{"compound": "amorphous multicomponent oxide with In, Ga and Zn cations in a mole ratio of 1:3:2", "system": "In atom (neighbours O at 2.05, 2.11, 2.13 and 2.29 Å; nearest metal Ga at 2.90 Å; 4.99 Å from the defect) with the most spin in its sphere at an O vacancy (charge +1; the missing O was bonded to 2 Ga and 1 Zn; nearest metals Zn at 2.0 Å, Ga at 2.3 Å, Ga at 2.4 Å, Ga at 3.0 Å and In at 3.4 Å)", "method": "LAK on r2SCAN geometries", "remark": "a learned potential made the glass; this form is never the stable one in HSE06", "atomic s spin population ρ_s in the PAW sphere [electrons]": 0.081, "on-site p spin magnetisation within the PAW radius [electrons]": 0.049, "n_d↑ − n_d↓ in the atom's PAW sphere [electrons]": 0.013}